| Formula | Functional | Highest zone-center phonon frequency with LO-TO splitting [1/cm] | Long-wavelength LO phonon frequency ωLO [1/cm] | measured |
|---|---|---|---|---|
| zincblende aluminium nitride | r2SCANh | 924 | 924 | zone-centre LO phonon 902 cm⁻¹ (zincblende) |